With HSE06, we obtain for Ga on Al's site next to Li on Al's site in wurtzite AlN (space group P63mc) (charge -1, spin 1/2, about Cs symmetry, nucleus: Li with 4 N at 1.95 to 2.36 Å, part of the defect, 2.36 Å from the atom with the most spin) an A(⁷Li) principal value (smallest in magnitude) of -1.97 MHz, an A(⁷Li) principal value (middle in magnitude) of -9.74 MHz and a largest-magnitude principal component of the ⁷Li HFC tensor of -9.92 MHz.

With HSE06, we obtain for a Li–Li defect pair (Li_i–Li_Ga) in monoclinic Ga2O3 (charge 0, spin 1/2, on the Ga site with 4 O at a mean 1.84 Å, about C1 symmetry, nucleus: Li with 4 O at 1.79 to 2.10 Å, 1 Li at 2.24 Å and 1 Ga at 2.54 Å, part of the defect, 1.9 Å from the atom with the most spin) (remark: a lower, rearranged state exists) an A(⁷Li) principal value (smallest in magnitude) of -4.19 MHz, an A(⁷Li) principal value (middle in magnitude) of -4.73 MHz and a largest-magnitude principal component of the ⁷Li HFC tensor of 5.34 MHz.

With HSE06, we obtain for Li on the Mg site in MgO (space group Fm-3m, No. 225) (charge +1, spin 1, about Cs symmetry, nucleus: Li with 6 O at 1.96 to 2.31 Å, part of the defect, 2.31 Å from the atom with the most spin) (remark: HSE06, which gave the structure, may spread the hole too far) an A(⁷Li) principal value (smallest in magnitude) of -5.26 MHz, an A(⁷Li) principal value (middle in magnitude) of -6.43 MHz and a largest-magnitude principal component of the ⁷Li HFC tensor of -7.53 MHz.